Computed values

1. α-quartz SiO₂ (P3₂21), carbon atom occupying an oxygen lattice site paired with a boron atom occupying a silicon lattice site, lowest-energy structure taken separately for each charge: HSE06 (remark: not checked against measurements) ΔEf (q = +1, EF = E_VBM) at a hydrostatic volume change ΔV/V0 = -1.5% -70 meV, ΔEf (q = +1, EF = E_VBM) at a hydrostatic volume change ΔV/V0 = +1.5% 85 meV, strain-induced shift in formation energy under -2% in-plane biaxial strain on (001), q = +1, EF = E_VBM -347 meV, strain-induced shift in formation energy under +2% in-plane biaxial strain on (001), q = +1, EF = E_VBM 434 meV, change in defect formation energy at -1% strain under uniaxial stress along [100] for charge state +1, most favorable orientation, Fermi level at the VBM -172 meV, change in defect formation energy at +1% strain under uniaxial stress along [100] for charge state +1, most favorable orientation, Fermi level at the VBM 54 meV
2. F(ads) on bare NiAl(110), atomic adsorption, coverage of 1.08 nm⁻²: rev-vdW-DF2 shortest F_ads–Al_surf bond distance 1.70 angstrom
3. gas-phase reaction Si2H6 + NH3 → SiH2(SiH3)(NH2) + H2: PBE0-D3(BJ) transition-state imaginary wavenumber (magnitude) 1222 1/cm, TS N-H bond distance (cleaving bond) 1.173 angstrom, TS Si-H bond distance (cleaving bond) 1.979 angstrom, rTS(H-H, forming) 1.205 angstrom, dTS(Si-N), forming bond 1.873 angstrom
4. interstitial H in the subsurface of Al-terminated Al₃Ta(110), 1.4 × 10¹⁴ H atoms/cm², most stable position down to a depth of 2.15 Å: BEEF-vdW on rescaled rev-vdW-DF2 geometries (remark: the same calculation in rev-vdW-DF2 missed its lab check on pure metals) hydrogen absorption energy E_abs referenced to gas-phase 1/2 H₂ (negative values are exothermic) 0.65 eV, energy relative to adsorbed H 0.53 eV
5. gas-phase dissociative ionization e⁻ + Ti(tBu)Cl3 → TiCl3 + tBu⁺ + 2 e⁻: r2SCAN-D4//ωB97X-D3(BJ) (remark: not checked against measurements) 0 K thermochemical threshold energy 8.76 eV
6. AlMe3 adsorbed on bare Re(0001), coverage 0.95 per nm², intact: r2SCAN+rVV10 (remark: some Bader basins are ill defined) adsorbate net charge from Bader analysis 0.27 e
7. amorphous indium gallium zinc oxide with an atomic ratio of In:Ga:Zn = 4:2:3, Zn atom (neighbours O at 1.87, 1.93, 2.01 and 2.03 Å; nearest metal Zn at 2.97 Å; 4.43 Å from the defect) at an O vacancy (charge +1; the missing O was bonded to 1 In, 1 Ga and 1 Zn; nearest metals Ga at 1.7 Å, In at 2.3 Å, Zn at 2.4 Å, In at 2.9 Å and Zn at 3.2 Å): LAK on r2SCAN geometries (remark: not checked against measurements; a learned potential made the glass; it may ionize in a larger cell; the isotropic part lacks core polarization; this form is never the stable one in HSE06) ⁶⁷Zn Fermi contact coupling constant 10.8 MHz, smallest-magnitude principal value of the ⁶⁷Zn hyperfine tensor 10.0 MHz, intermediate-magnitude ⁶⁷Zn A-tensor principal component 10.1 MHz, ⁶⁷Zn hyperfine principal value (largest in magnitude) 12.2 MHz
8. Y11Ni4In9 (Cmmm), r2SCAN structure, axes c < a < b: HSE06 + Boltzmann transport with a constant mean free path (remark: not checked against measurements) transverse ordinary magnetoresistance Δρ/ρ0 (three-axis mean, B × mean free path = 100 T·nm) 4.7 %, transverse ordinary magnetoresistance Δρ/ρ0 (three-axis mean, B × mean free path = 1000 T·nm) 100 %, orbital LMR at B × MFP = 100 T nm (mean of three axes) 2.1 %, orbital LMR at B × MFP = 1000 T nm (mean of three axes) 24 %